rhombohedral Sc6VO12 (R-3); r2SCAN meta-GGA (remark: has imaginary modes; may be too low, without LO-TO splitting); phonon cutoff frequency 720 cm-1
rhombohedral FrK2Au3Bi2 (R-3m); r2SCAN+rVV10; phonon cutoff frequency 167 cm-1; frequency of the highest longitudinal optical (LO) mode at the Γ point 167 cm-1; mean phonon frequency 73 cm-1; Debye characteristic temperature from the first moment of the phonon spectrum 140 K; width of the widest forbidden frequency range between phonon bands 18 cm-1; zero-point energy correction 13.5 meV/atom
rhombohedral Cu3VTeS3 (R3m); r2SCAN meta-GGA; phonon cutoff frequency 454 cm-1; frequency of the highest longitudinal optical (LO) mode at the Γ point 451 cm-1; mean phonon frequency 213 cm-1; Debye characteristic temperature from the first moment of the phonon spectrum 408 K; width of the widest forbidden frequency range between phonon bands 89 cm-1; zero-point energy correction 39.5 meV/atom
tetragonal Fr2SrV4O12 (P4/mmm); r2SCAN+U; phonon cutoff frequency 1031 cm-1; frequency of the highest longitudinal optical (LO) mode at the Γ point 1020 cm-1; mean phonon frequency 357 cm-1; Debye characteristic temperature from the first moment of the phonon spectrum 686 K; width of the widest forbidden frequency range between phonon bands 127 cm-1; zero-point energy correction 66.5 meV/atom